{"formula": "Co2Fe3Si3", "sg": "Cmmm", "xc": "PET-OMat-S (machine-learned potential)", "remark": "doubtful: the cell and its end members may not have kept one structure", "ΔE_mix vs. Cmmm Fe5Si3 and Cmmm Co5Si3 [meV per atom]": 14.01}